Calculated properties

OH-terminated amorphous HfO2 (6.7 OH nm⁻²), reaction O-H* + Hf(NMe2)4 → O-Hf(NMe2)3* + HNMe2 (Hf(NMe2)4 = tetrakis(dimethylamido)hafnium) at a full inhibitor layer of pinacolborane (bound by HBpin + H* → BC6H12O2* + H2; 3.3 per nm²), less one molecule per cell,, in-plane cell area 1.19 nm² / HSE06-D3(BJ)//r2SCAN+rVV10 (remark: not checked against measurements; a surface atom is drawn up, over an unknown barrier; one patch of a glass that a learned potential made) / reaction energy before product desorption, relative to the separated reactants: 1.45 eV
clean (100) surface of TiN, reaction RuCpEt(CO)2 → Ru(C5H5)Et(CO)* + CO* (RuCpEt(CO)2 = dicarbonyl(cyclopentadienyl)(ethyl)ruthenium) at a full inhibitor layer of acetic acid (bound by AcOH → C2H3O2* + ½ H2; 5.6 per nm²), less one molecule per cell,, 1.78 nm² slab cell, gas phase at 10 Pa / transition-state theory on optB88-vdW//r2SCAN+rVV10 (remark: not checked against measurements; with estimated vibrations) / log k (base 10, k in s⁻¹) for the surface reaction from the adsorbed state at 250 °C: -4.9